{"formula": "TiNbGe2As2", "sg": "P4mm", "xc": "BEEF-vdW", "E_f [eV per atom]": -0.45}
{"formula": "ordered In0.75Ga0.25Te0.25S0.75", "sg": "Pm", "xc": "DFT-LDA", "remark": "doubtful: it relaxed to a cell whose proportions differ from the given one's by over 8%", "E_f [eV per atom]": -0.49}
{"formula": "Zn2SnSe4", "sg": "I-4", "xc": "r2SCAN+D3(BJ)", "E_f [eV per atom]": -0.64}
{"formula": "Y2CuAg", "sg": "Amm2", "xc": "r²SCAN", "E_f [eV per atom]": -0.26}
{"formula": "Zr3Sc2Zn", "sg": "P4/mmm", "xc": "vdW-DF3-opt2", "E_f [eV per atom]": -0.08}
{"formula": "Mg3BN3 (magnesium boron nitride)", "sg": "P4/mmm", "xc": "DFT-LDA", "E_f [eV per atom]": -1.08}
{"formula": "ordered Si0.4Ge0.6", "sg": "Imma", "xc": "r²SCAN", "E_f [eV per atom]": 0.01}
{"formula": "Ir3Ge", "sg": "I4/mcm", "xc": "DFT-LDA", "remark": "doubtful: it includes the strain energy of another functional's geometry", "E_f [eV per atom]": -0.07}
{"formula": "BaCuGe2", "sg": "R-3m", "xc": "MS2", "E_f [eV per atom]": -0.39}
{"formula": "SrLaAg2Sb2", "sg": "P-3m1", "xc": "r2SCAN+rVV10", "E_f [eV per atom]": -0.86}
{"formula": "Y2Pt2Ni", "sg": "Immm", "xc": "GGA-PBEsol", "E_f [eV per atom]": -0.92}
{"formula": "Sc6Lu2InS3", "sg": "C2/m", "xc": "DFT-LDA", "remark": "doubtful: it includes the strain energy of another functional's geometry", "E_f [eV per atom]": -1.09}
{"formula": "Rb2K3LiO2Te", "sg": "Pmm2", "xc": "SCAN+rVV10", "E_f [eV per atom]": -1.32}
{"formula": "Sc3N2S", "sg": "Immm", "xc": "RPA@r2SCAN", "E_f [eV per atom]": -1.96}
{"formula": "LaCuO2", "sg": "Pmma", "xc": "vdW-DF2", "E_f [eV per atom]": -2.41}
{"formula": "CaAu2GeS2Se2", "sg": "C2", "xc": "GGA-PBEsol", "E_f [eV per atom]": -0.61}